DFT results

| Crystal | Case | Method | Remark | Residual outward E_k of escaped Cu (est., E_recoil = 7.349 eV) [eV] |
|---|---|---|---|---|
| pristine Cu(100) | recoil ejection of Cu from the surface, Cu recoil launched 25° from the outward surface normal at a random unobstructed azimuth, the Cu being outermost with 8 Cu-Cu bonds to the surface, 1.01 nm² simulation cell, 0 K | r2SCAN molecular dynamics | not checked against measurements | 0.77 |